Heusler MnFe2Si by r²SCAN => E_form -0.18 eV per atom
V4TaB4 [I4/mmm, no. 139] by r²SCAN => E_form -0.68 eV per atom
MoV2Ti3B12 [P6/mmm, no. 191] by r²SCAN => E_form -0.86 eV per atom
RuIn2BaO6 [R3, no. 146] by r²SCAN => E_form -1.89 eV per atom